Relaxed structures from a DFT study of Sb on As's site at the perfect screw dislocation in GaAs (F-43m)

They can include metastable forms and reference structures, such as a clean host or a free molecule. Learned potentials proposed many of the starting structures, and made any amorphous part.

The defect in the dipole's cell (As287Ga288Sb, charge -2), relaxed in r2SCAN:
576
Lattice="21.2493 -19.6576 2.0034 20.655 19.6576 -2.0062 0 0 16.0337" pbc="T T T"
Ga 30.107 10.24 -0.959
Ga 13.843 6.889 -0.679
As 13.846 9.339 -0.746
As 27.77 9.49 -0.742
As 25.463 6.187 -0.56
Ga 16.16 10.176 -0.597
Ga 23.129 10.26 -0.564
As 16.159 12.628 -0.556
Ga 25.432 13.563 -0.586
As 18.515 6.119 -0.506
Ga 20.826 6.961 -0.487
As 20.816 9.417 -0.527
As 23.119 12.717 -0.501
Ga 18.465 13.473 -0.469
Ga 18.543 3.667 -0.363
As 18.442 15.925 -0.316
Ga 20.737 16.783 -0.287
Ga 40.74 0.397 0.041
As 20.661 19.231 -0.009
Ga 5.792 0.486 0.117
Ga 29.909 0.601 0.227
Ga 14.12 -2.953 0.38
Ga 28.001 -2.827 0.439
As 5.689 2.926 0.387
Ga 35.966 3.593 0.458
As 33.659 2.725 0.641
Ga 8.004 3.703 0.617
As 11.851 -3.877 0.696
As 8.01 6.167 0.728
As 30.407 -6.959 0.816
Ga 11.811 -6.293 0.778
Ga 31.287 6.949 0.922
As 10.338 9.407 0.973
As 31.291 9.411 0.992
As 9.46 -6.962 1.127
Ga 10.331 6.949 1.055
Ga 32.738 -6.211 1.163
As 32.747 -3.771 1.191
As 28.938 6.257 1.217
Ga 12.669 10.185 1.211
As 12.726 2.785 1.325
Ga 28.966 3.829 1.299
Ga 26.615 10.29 1.305
As 15.021 6.087 1.37
As 17.329 9.375 1.425
As 24.298 9.455 1.426
As 26.616 12.75 1.373
Ga 14.98 13.454 1.431
Ga 7.043 -2.764 1.533
Ga 15.032 3.631 1.516
As 21.994 6.154 1.526
Ga 17.336 6.921 1.474
Ga 24.307 6.997 1.453
Ga 19.641 10.216 1.477
As 19.63 12.67 1.53
Ga 21.937 13.514 1.527
As 4.742 -3.635 1.591
Ga 35.04 -2.939 1.577
As 26.67 2.898 1.565
As 10.708 -0.566 1.662
As 19.712 2.848 1.678
Ga 22.018 3.696 1.666
As 21.903 15.967 1.687
Ga 12.941 0.369 1.913
Ga 26.611 0.421 1.88
As 17.495 -0.456 2.019
As 34.897 -0.509 1.973
As 24.331 -0.398 1.965
Ga 37.205 0.346 2.027
Ga 2.28 0.44 2.015
Ga 19.788 0.4 1.968
As 6.961 -0.328 2.099
As 20.006 -16.81 2.31
Ga 22.305 -15.954 2.316
As 22.197 -3.693 2.275
Ga 17.568 -2.906 2.269
Ga 24.504 -2.837 2.31
As 22.282 -13.5 2.449
As 19.921 -6.991 2.437
Ga 22.232 -6.144 2.436
As 15.267 -3.753 2.401
As 37.153 2.794 2.413
Ga 4.532 3.736 2.409
Ga 17.618 -12.752 2.501
Ga 24.592 -12.661 2.516
As 17.617 -10.29 2.548
As 24.59 -10.206 2.54
Ga 19.93 -9.448 2.492
Ga 15.278 -6.207 2.54
As 29.261 -3.638 2.537
As 15.304 -13.593 2.607
As 26.905 -6.91 2.585
Ga 10.612 -2.909 2.618
Ga 26.903 -9.358 2.667
Ga 30.096 0.6 2.698
As 9.175 3.017 2.719
Ga 12.964 -9.479 2.769
As 12.967 -7.028 2.778
Ga 29.234 -6.087 2.751
Ga 32.467 3.627 2.788
As 32.475 6.098 2.855
Ga 31.593 -2.846 3.12
Ga 9.077 0.612 3.069
As 11.525 6.112 3.128
Ga 30.113 10.243 3.051
As 33.917 -7.027 3.206
Ga 8.29 -6.096 3.197
As 30.129 2.985 3.246
Ga 11.524 3.646 3.223
Ga 13.845 6.918 3.33
Ga 27.79 7.003 3.283
As 13.838 9.374 3.26
As 27.784 9.463 3.276
As 8.315 -3.625 3.369
As 25.473 6.18 3.447
Ga 16.156 10.193 3.411
Ga 23.124 10.253 3.445
As 16.148 12.646 3.45
Ga 25.426 13.557 3.414
As 18.507 6.11 3.501
Ga 20.819 6.955 3.519
As 20.811 9.411 3.479
As 23.115 12.71 3.504
Ga 18.456 13.484 3.54
As 36.213 -3.756 3.583
As 16.218 2.808 3.579
Ga 18.531 3.654 3.645
Ga 25.507 3.72 3.56
Ga 38.509 -2.909 3.704
Ga 3.544 -2.83 3.654
As 23.194 2.884 3.684
As 18.427 15.938 3.692
Ga 20.725 16.79 3.724
As 27.952 -0.305 3.829
As 38.436 -0.461 3.981
As 3.391 -0.391 3.997
As 20.96 -0.425 3.989
Ga 16.258 0.369 3.96
Ga 23.246 0.432 3.961
Ga 40.726 0.395 4.022
As 20.643 19.239 4.001
As 31.506 -0.676 4.112
As 13.932 -0.484 4.063
Ga 33.726 0.26 4.101
Ga 5.655 0.444 4.078
As 23.479 -16.769 4.296
Ga 18.805 -16.011 4.344
As 18.736 -3.73 4.285
Ga 21.037 -2.875 4.251
Ga 18.759 -6.183 4.436
As 25.722 -3.626 4.363
Ga 14.076 -2.928 4.386
Ga 28.043 -2.735 4.399
As 5.711 2.913 4.395
As 18.793 -13.55 4.485
As 25.763 -13.468 4.526
Ga 21.104 -12.701 4.462
As 21.103 -10.243 4.498
Ga 23.419 -9.395 4.528
As 16.451 -7.025 4.529
As 23.416 -6.938 4.464
Ga 25.734 -6.082 4.546
Ga 35.937 3.592 4.484
Ga 16.453 -9.481 4.57
Ga 14.139 -12.77 4.659
Ga 28.077 -12.641 4.693
As 14.144 -10.315 4.722
As 28.081 -10.19 4.694
As 11.744 -3.664 4.682
As 33.641 2.724 4.68
Ga 7.998 3.841 4.676
As 7.99 6.262 4.749
As 30.419 -6.941 4.825
Ga 11.758 -6.149 4.779
Ga 30.407 -9.393 4.92
Ga 31.287 6.923 4.93
As 10.342 9.424 4.978
As 31.288 9.392 4.997
As 9.451 -6.947 5.143
Ga 10.336 6.969 5.059
Ga 32.76 -6.2 5.187
As 32.757 -3.784 5.202
As 28.965 6.144 5.241
Ga 12.669 10.201 5.234
Ga 26.606 10.293 5.299
As 12.719 2.735 5.361
Ga 28.986 3.663 5.37
As 15.015 6.071 5.372
As 17.328 9.373 5.427
As 24.296 9.446 5.431
As 26.6 12.746 5.378
Ga 7.06 -2.805 5.506
Ga 15.028 3.608 5.53
As 21.99 6.153 5.529
Ga 17.331 6.915 5.48
Ga 24.304 6.986 5.457
Ga 19.641 10.216 5.482
As 19.633 12.673 5.532
Ga 14.982 13.459 5.453
Ga 21.943 13.52 5.531
As 4.746 -3.649 5.59
Ga 35.034 -2.93 5.597
As 26.654 2.913 5.583
Ga 9.041 0.56 5.671
As 19.713 2.847 5.678
Ga 22.021 3.698 5.663
As 21.914 15.976 5.686
Ga 26.781 0.464 5.827
Ga 19.774 0.396 5.933
As 17.492 -0.465 5.96
As 35.028 -0.499 6.024
As 6.833 -0.384 6.027
As 24.454 -0.379 5.973
Ga 37.285 0.346 6.036
Ga 12.844 0.329 6.123
Ga 2.277 0.441 6.054
As 19.997 -16.812 6.311
Ga 22.298 -15.961 6.317
As 22.214 -3.683 6.286
Ga 17.559 -2.912 6.261
Ga 24.525 -2.824 6.31
As 19.926 -6.986 6.45
Ga 22.239 -6.138 6.444
As 15.26 -3.764 6.381
As 37.172 2.795 6.415
Ga 4.529 3.735 6.388
As 22.285 -13.504 6.453
Ga 17.611 -12.75 6.514
Ga 24.596 -12.657 6.523
As 24.594 -10.202 6.547
Ga 19.93 -9.444 6.502
Ga 15.274 -6.218 6.534
As 29.265 -3.601 6.548
As 15.301 -13.593 6.628
As 17.617 -10.288 6.561
As 26.916 -6.908 6.589
As 9.17 2.875 6.649
Ga 12.958 -9.488 6.743
Ga 26.914 -9.365 6.668
As 12.958 -7.031 6.725
Ga 29.241 -6.057 6.752
Ga 10.609 -3.01 6.826
Ga 32.417 3.582 6.824
As 32.456 6.072 6.874
Ga 31.597 -2.827 7.135
As 10.693 -0.585 7.078
As 31.693 -0.414 7.144
As 11.51 6.106 7.128
Ga 30.107 10.233 7.052
As 33.917 -7.009 7.239
Ga 8.268 -6.105 7.214
Ga 11.48 3.645 7.197
Ga 27.777 7.023 7.242
Ga 13.842 6.894 7.331
As 13.846 9.346 7.257
As 27.774 9.472 7.261
As 8.272 -3.647 7.405
As 30.107 2.825 7.374
Ga 16.16 10.179 7.417
Ga 23.129 10.259 7.449
Ga 25.431 13.564 7.425
As 18.515 6.119 7.507
As 25.471 6.177 7.451
Ga 20.826 6.961 7.525
As 20.816 9.417 7.486
As 16.159 12.632 7.455
As 23.118 12.717 7.512
Ga 18.465 13.476 7.547
As 36.213 -3.751 7.603
As 16.242 2.811 7.591
Ga 18.542 3.667 7.648
Ga 25.496 3.716 7.595
Ga 38.508 -2.907 7.725
Ga 3.559 -2.82 7.654
As 23.181 2.885 7.687
As 18.444 15.929 7.695
Ga 20.739 16.786 7.727
Ga 23.223 0.431 7.916
As 14.18 -0.505 8.048
As 38.452 -0.458 8.014
As 3.486 -0.377 8.008
As 20.924 -0.422 7.974
As 27.797 -0.39 7.956
Ga 16.422 0.376 7.959
Ga 40.727 0.399 8.041
As 20.66 19.235 7.993
Ga 33.754 0.284 8.115
Ga 5.788 0.487 8.13
Ga 21.026 -2.871 8.249
As 23.473 -16.765 8.303
As 18.722 -3.723 8.289
Ga 18.811 -16.003 8.351
Ga 18.75 -6.179 8.442
As 25.694 -3.659 8.379
Ga 14.119 -2.955 8.394
Ga 28.009 -2.808 8.434
As 5.688 2.927 8.401
As 18.8 -13.546 8.49
As 25.766 -13.467 8.535
Ga 21.109 -12.702 8.465
As 21.105 -10.246 8.504
Ga 23.418 -9.403 8.535
As 16.438 -7.019 8.538
As 23.409 -6.95 8.472
Ga 30 0.503 8.522
Ga 35.97 3.613 8.481
Ga 16.441 -9.478 8.578
Ga 25.725 -6.109 8.551
Ga 8.003 3.702 8.632
Ga 14.118 -12.763 8.67
Ga 28.073 -12.621 8.734
As 14.121 -10.293 8.73
As 28.081 -10.173 8.718
As 11.85 -3.879 8.711
As 33.68 2.748 8.691
As 8.01 6.167 8.742
As 30.418 -6.93 8.83
Ga 11.81 -6.295 8.793
Ga 30.415 -9.389 8.93
Ga 31.289 6.951 8.931
As 10.34 9.405 8.984
As 31.291 9.414 9.008
As 9.459 -6.967 9.141
Ga 10.332 6.947 9.069
Ga 32.739 -6.141 9.199
As 32.73 -3.679 9.246
As 28.932 6.282 9.235
Ga 12.675 10.171 9.219
As 12.726 2.783 9.339
Ga 28.955 3.86 9.3
Ga 26.616 10.288 9.307
As 15.022 6.083 9.379
As 17.331 9.372 9.437
As 24.299 9.453 9.437
As 26.616 12.749 9.382
Ga 7.042 -2.764 9.547
Ga 15.032 3.628 9.527
As 21.994 6.153 9.537
Ga 17.337 6.918 9.487
Ga 24.308 6.995 9.461
Ga 19.643 10.214 9.491
As 19.633 12.668 9.543
Ga 14.992 13.439 9.453
Ga 21.939 13.514 9.541
As 4.741 -3.634 9.604
Ga 35.046 -2.93 9.622
As 26.667 2.906 9.595
As 10.707 -0.568 9.678
As 19.71 2.848 9.689
Ga 22.015 3.696 9.674
As 21.906 15.967 9.7
Ga 12.941 0.368 9.928
Ga 26.573 0.425 9.873
As 17.494 -0.456 10.028
As 35.028 -0.485 10.034
As 24.306 -0.4 9.98
Ga 2.28 0.441 10.025
Ga 19.787 0.4 9.969
As 6.958 -0.329 10.113
Ga 37.302 0.376 10.061
As 20.006 -16.807 10.317
Ga 22.304 -15.953 10.328
As 22.193 -3.693 10.29
Ga 17.568 -2.906 10.281
Ga 24.497 -2.838 10.318
As 15.267 -3.752 10.415
As 37.189 2.822 10.425
Ga 4.532 3.733 10.423
As 22.282 -13.499 10.462
Ga 17.623 -12.742 10.518
Ga 24.593 -12.661 10.53
Ga 19.932 -9.444 10.507
As 19.921 -6.988 10.453
Ga 22.232 -6.145 10.45
As 15.313 -13.577 10.626
As 17.62 -10.283 10.564
As 24.591 -10.205 10.556
As 26.905 -6.91 10.605
Ga 15.278 -6.206 10.554
As 29.246 -3.64 10.581
Ga 10.611 -2.909 10.634
Ga 26.905 -9.36 10.684
As 9.174 3.014 10.734
Ga 12.964 -9.477 10.782
As 12.968 -7.025 10.793
Ga 29.235 -6.098 10.772
Ga 32.489 3.652 10.786
As 32.474 6.12 10.877
Ga 29.829 0.754 10.979
Ga 9.076 0.61 11.084
As 11.525 6.106 11.143
Ga 30.113 10.251 11.063
As 33.932 -7.043 11.207
Ga 8.289 -6.096 11.21
Ga 11.524 3.642 11.238
Ga 31.569 -2.985 11.282
As 30.109 3.128 11.304
Ga 13.849 6.904 11.342
Ga 27.774 7.034 11.29
As 13.846 9.356 11.268
As 27.778 9.486 11.289
As 8.314 -3.625 11.383
Ga 16.162 10.179 11.427
Ga 25.427 13.554 11.428
As 18.507 6.109 11.516
As 25.466 6.189 11.462
Ga 20.82 6.953 11.533
As 20.812 9.41 11.494
Ga 23.126 10.252 11.458
As 16.16 12.631 11.467
As 23.117 12.709 11.519
As 36.239 -3.769 11.599
As 16.217 2.808 11.594
Ga 25.489 3.728 11.577
Ga 18.467 13.476 11.557
Ga 38.533 -2.91 11.725
Ga 3.547 -2.83 11.668
As 23.179 2.889 11.698
Ga 18.53 3.653 11.66
As 18.444 15.93 11.709
Ga 20.738 16.788 11.741
As 27.801 -0.327 11.905
As 38.496 -0.459 12.011
As 3.388 -0.391 12.011
As 20.936 -0.427 12
Ga 16.26 0.37 11.974
Ga 23.209 0.438 11.966
Ga 40.772 0.4 12.046
As 20.66 19.236 12.032
As 13.934 -0.483 12.078
Ga 5.653 0.443 12.093
Ga 34.024 0.413 12.122
As 23.479 -16.768 12.308
As 18.731 -3.728 12.301
Ga 21.031 -2.875 12.265
Sb 31.626 -0.528 12.333
Ga 18.833 -15.995 12.359
As 25.691 -3.634 12.387
Ga 14.077 -2.927 12.402
Ga 28.003 -2.766 12.434
As 5.708 2.91 12.411
As 18.807 -13.537 12.5
As 25.761 -13.471 12.541
Ga 21.115 -12.694 12.477
As 21.106 -10.238 12.513
Ga 23.421 -9.396 12.544
As 16.451 -7.02 12.545
As 23.41 -6.94 12.481
Ga 18.759 -6.181 12.451
Ga 36.009 3.652 12.494
Ga 16.456 -9.474 12.585
Ga 25.727 -6.092 12.565
Ga 14.144 -12.756 12.673
Ga 28.075 -12.65 12.709
As 14.145 -10.303 12.738
As 28.078 -10.2 12.711
As 11.744 -3.662 12.698
As 33.712 2.818 12.688
Ga 7.996 3.835 12.693
As 30.418 -6.969 12.844
Ga 11.759 -6.146 12.794
As 7.987 6.255 12.767
Ga 30.408 -9.419 12.937
Ga 31.28 6.948 12.942
As 10.343 9.406 12.996
As 31.287 9.41 13.015
Ga 10.335 6.954 13.076
As 9.451 -6.941 13.158
Ga 32.778 -6.304 13.207
As 32.807 -3.892 13.252
As 28.94 6.223 13.268
Ga 12.68 10.155 13.25
Ga 26.603 10.3 13.321
As 12.72 2.735 13.379
Ga 28.933 3.771 13.379
As 15.016 6.069 13.392
As 17.33 9.368 13.447
As 24.294 9.451 13.449
As 26.6 12.751 13.397
Ga 7.061 -2.805 13.522
Ga 15.029 3.606 13.548
As 21.988 6.155 13.548
Ga 17.333 6.91 13.498
Ga 24.3 6.992 13.475
Ga 19.644 10.212 13.5
Ga 14.993 13.436 13.466
Ga 21.946 13.517 13.549
As 4.747 -3.651 13.605
Ga 35.076 -2.963 13.61
As 26.631 2.93 13.603
As 19.637 12.668 13.552
Ga 9.04 0.559 13.687
As 19.708 2.848 13.697
Ga 22.014 3.7 13.683
As 21.918 15.973 13.707
Ga 26.66 0.478 13.876
As 17.488 -0.463 13.98
As 35.149 -0.516 14.029
As 6.832 -0.385 14.044
As 24.372 -0.38 13.994
Ga 19.768 0.398 13.954
Ga 12.847 0.329 14.14
Ga 2.289 0.44 14.078
Ga 37.389 0.365 14.073
As 20.014 -16.808 14.328
Ga 22.311 -15.958 14.335
As 22.199 -3.684 14.305
Ga 17.558 -2.91 14.279
Ga 24.502 -2.824 14.336
As 15.259 -3.76 14.398
As 37.198 2.806 14.431
Ga 4.53 3.732 14.408
As 22.288 -13.503 14.471
Ga 17.636 -12.726 14.529
Ga 24.598 -12.66 14.541
Ga 19.938 -9.435 14.519
As 19.925 -6.981 14.467
Ga 22.236 -6.138 14.463
As 15.326 -13.55 14.643
As 17.626 -10.271 14.578
As 24.59 -10.207 14.564
As 26.902 -6.927 14.607
Ga 15.275 -6.214 14.551
As 29.225 -3.655 14.572
Ga 26.909 -9.382 14.686
As 12.958 -7.024 14.742
As 9.169 2.873 14.667
Ga 12.96 -9.479 14.76
Ga 29.228 -6.111 14.773
Ga 10.61 -3.01 14.844
Ga 32.44 3.63 14.821
As 32.459 6.103 14.883
As 31.645 -0.605 15.042
As 10.694 -0.584 15.095
As 11.509 6.103 15.149
Ga 8.269 -6.102 15.232
Ga 31.576 -3.044 15.154
Ga 11.479 3.642 15.216
As 33.938 -7.068 15.257
As 30.107 2.904 15.313
Ga 27.764 7.047 15.284
As 8.273 -3.645 15.423
As 36.232 -3.772 15.619
As 16.242 2.813 15.613
Ga 25.485 3.728 15.618
Ga 38.525 -2.916 15.738
Ga 3.563 -2.823 15.673
As 23.174 2.889 15.709
As 27.731 -0.411 15.926
As 3.492 -0.38 16.033
As 20.909 -0.422 16.003
Ga 33.803 0.299 15.966
Ga 16.423 0.378 15.982
Ga 23.2 0.435 15.959
As 14.181 -0.504 16.068
As 38.471 -0.471 16.062
As 23.476 -16.767 16.325
As 18.719 -3.723 16.309
Ga 21.022 -2.871 16.274
Ga 18.837 -15.996 16.371
As 25.683 -3.66 16.392
As 18.809 -13.54 16.508
Ga 21.116 -12.699 16.484
As 21.106 -10.244 16.522
As 23.406 -6.95 16.49
Ga 18.749 -6.178 16.461
As 25.763 -13.471 16.554
Ga 16.445 -9.474 16.597
Ga 23.418 -9.403 16.554
As 16.438 -7.016 16.556
Ga 25.721 -6.111 16.572
Ga 14.128 -12.75 16.687
As 14.124 -10.284 16.747
As 28.075 -10.184 16.736
Ga 28.07 -12.629 16.753
Ga 30.41 -9.412 16.948
